{"formula": "Li2CaTiO4", "sg": "I-42m", "xc": "GGA-PBEsol", "static dielectric constant": 11.1}
{"formula": "IrNaS₂", "sg": "P3̄m1", "xc": "r²SCAN+D3(BJ)-ATM", "lowest optical phonon at the zone centre (negative if imaginary) [cm⁻¹]": 130.8, "mean electronic relative permittivity": 8.516, "long-wavelength refractive index (mean over directions)": 2.918}
{"formula": "Ir₂RhTa", "sg": "P4/mmm", "xc": "GGA-PBEsol", "elastic Debye temperature [K]": 446.1}
{"formula": "MnCoTe", "sg": "F-43m", "case": "+3% uniaxial strain along [111]", "xc": "r2SCAN meta-GGA", "density of states within about 0.2 eV of the Fermi level [states/eV per atom]": 0.441, "mean Fermi velocity [10⁵ m/s]": 4.498, "spin polarisation near the Fermi level [%]": 95.29, "largest spin moment on one atom [μB]": 3.874, "energy relative to the unstrained cell [meV/atom]": 6.087, "uniaxial stress, positive in tension [GPa]": 3.844}
{"formula": "In₃Na₂BrCl₄", "sg": "C2/m", "xc": "GGA-PBEsol", "hole mass (harmonic mean over directions) [m_e]": 0.856, "shear modulus (Hill average) [GPa]": 6.07, "Young's modulus (Hill average) [GPa]": 16.40, "highest zone-centre vibration of the computed cell [cm⁻¹]": 187.7, "energy of mixing from Na2In3Br5 and Na2In3Cl5 in the C2/m structure [meV/atom]": -0.172, "Poisson's ratio (Hill average)": 0.351}
{"formula": "NaBi2TaO6", "sg": "R3", "case": "+3% biaxial strain in the (10-10) plane", "xc": "SevenNet-l3i5 (machine-learned potential)", "energy relative to the unstrained cell [meV/atom]": 6.181, "mean in-plane stress, positive in tension [GPa]": 2.131}
{"formula": "ordered Mg₀.₂₅Cd₀.₂₅Zn₀.₅", "sg": "I4/mmm", "case": "on the lattice of MgAuZn2", "xc": "HSE06 hybrid DFT", "density of states within about 0.2 eV of the Fermi level [states/eV per atom]": 0.262, "mean Fermi velocity [10⁵ m/s]": 11.95}
{"formula": "PdBaO₃", "sg": "P6₃mc", "xc": "PBEsol+U", "bulk modulus [GPa]": 69}